We ran r2SCAN+rVV10 on a superlattice of alternating (001) layers of perovskite SrTiO3 and SrZrO3 (1 and 1 cation planes in turn, stress-free, space group Pc) (remark: not checked against measurements) and found that its average Sr–ligand bond length is 2.722 Å, its d_min of Sr bonds is 2.512 Å, its effective number of nearest neighbors around Sr is 9.7, its maximum atomic displacement of Sr relative to its ideal position is 0.16 Å, its average Ti–ligand bond length is 1.945 Å and its d_min of Ti bonds is 1.876 Å.
When SrTiO3 crystallized in a perovskite lattice ((001) film clamped to the lattice of SrNbO3, space group Ima2) is calculated with r2SCAN+rVV10 (remark: not checked against measurements), the average Sr–ligand bond length is 2.752 Å, the d_min of Sr bonds is 2.633 Å, the effective number of nearest neighbors around Sr is 10.9, the maximum atomic displacement of Sr relative to its ideal position is 0.17 Å, the average Ti–ligand bond length is 1.930 Å and the d_min of Ti bonds is 1.860 Å.
We ran r2SCAN+rVV10 on RP Sr3Zr2O7 ((001) film at 0% biaxial strain, space group Cmc21) (remark: not checked against measurements) and found that its average Sr–ligand bond length is 2.618 Å, its d_min of Sr bonds is 2.432 Å, its effective number of nearest neighbors around Sr is 6.6, its maximum atomic displacement of Sr relative to its ideal position is 0.22 Å, its average Zr–ligand bond length is 2.096 Å and its d_min of Zr bonds is 2.084 Å.
We ran r2SCAN+rVV10 on SrTiO3 crystallized in a perovskite lattice ((001) film at 0% biaxial strain, space group Cc) (remark: not checked against measurements; its symmetry isn't settled) and found that its average Sr–ligand bond length is 2.743 Å, its d_min of Sr bonds is 2.644 Å, its effective number of nearest neighbors around Sr is 11.7, its maximum atomic displacement of Sr relative to its ideal position is 0.05 Å, its average Ti–ligand bond length is 1.949 Å and its d_min of Ti bonds is 1.915 Å.
When Ruddlesden-Popper Sr2TiO4 with 1 La for Sr and 1 Al for Ti in 4 formula units (lowest arrangement found, stress-free, space group Pmm2) is calculated with r2SCAN+rVV10 (remark: not checked against measurements), the average Sr–ligand bond length is 2.650 Å, the d_min of Sr bonds is 2.425 Å, the effective number of nearest neighbors around Sr is 8.7, the maximum atomic displacement of Sr relative to its ideal position is 0.09 Å, the average La–ligand bond length is 2.595 Å and the d_min of La bonds is 2.403 Å.
When Zr-substituted perovskite SrTiO3 (2 Zr on Ti sites per 8 formula units) (one quasi-random cell, stress-free, space group Cc) is calculated with r2SCAN+rVV10 (remark: not checked against measurements), the average Sr–ligand bond length is 2.717 Å, the d_min of Sr bonds is 2.464 Å, the effective number of nearest neighbors around Sr is 10.2, the maximum atomic displacement of Sr relative to its ideal position is 0.18 Å, the average Zr–ligand bond length is 2.065 Å and the d_min of Zr bonds is 2.026 Å.
When perovskite SrTiO3 with 2 N for O and 1 O vacancy in 4 formula units (lowest arrangement found, stress-free, space group P1) is calculated with r2SCAN+rVV10 (remark: not checked against measurements), the average Sr–ligand bond length is 2.719 Å, the d_min of Sr bonds is 2.527 Å, the effective number of nearest neighbors around Sr is 9.8, the maximum atomic displacement of Sr relative to its ideal position is 0.18 Å, the average Ti–ligand bond length is 1.930 Å and the d_min of Ti bonds is 1.780 Å.
When a superlattice of alternating (110) layers of perovskite SrTiO3 and CaZrO3 (1 and 1 cation planes in turn, stress-free, space group Ccc2) is calculated with r2SCAN+rVV10 (remark: not checked against measurements), the average Sr–ligand bond length is 2.689 Å, the d_min of Sr bonds is 2.479 Å, the effective number of nearest neighbors around Sr is 9.5, the maximum atomic displacement of Sr relative to its ideal position is 0.24 Å, the average Ca–ligand bond length is 2.423 Å and the d_min of Ca bonds is 2.323 Å.
When Ba-substituted perovskite SrTiO3 (4 Ba on Sr sites per 8 formula units) (one quasi-random cell, (001) film at +2% biaxial strain, space group Ama2) is calculated with r2SCAN+rVV10 (remark: not checked against measurements; for one orientation of the dopants), the average Sr–ligand bond length is 2.775 Å, the d_min of Sr bonds is 2.646 Å, the effective number of nearest neighbors around Sr is 11.5, the maximum atomic displacement of Sr relative to its ideal position is 0.17 Å, the average Ba–ligand bond length is 2.832 Å and the d_min of Ba bonds is 2.730 Å.
We ran r2SCAN+rVV10 on Zr-substituted perovskite SrTiO3 (1 Zr on Ti sites per 4 formula units) ((001) film at +2% biaxial strain, space group P1) (remark: not checked against measurements; for one orientation of the dopants) and found that its average Sr–ligand bond length is 2.749 Å, its d_min of Sr bonds is 2.576 Å, its effective number of nearest neighbors around Sr is 10.3, its maximum atomic displacement of Sr relative to its ideal position is 0.17 Å, its average Zr–ligand bond length is 2.076 Å and its d_min of Zr bonds is 2.048 Å.
We ran r2SCAN+rVV10 on (La, Al) co-substituted perovskite SrTiO3 (1 La on Sr sites and 1 Al on Ti sites per 4 formula units) (lowest arrangement found, (001) film at -1% biaxial strain, space group P2) (remark: not checked against measurements; for one orientation of the dopants) and found that its average Sr–ligand bond length is 2.699 Å, its d_min of Sr bonds is 2.584 Å, its effective number of nearest neighbors around Sr is 11.2, its maximum atomic displacement of Sr relative to its ideal position is 0.08 Å, its average La–ligand bond length is 2.656 Å and its d_min of La bonds is 2.543 Å.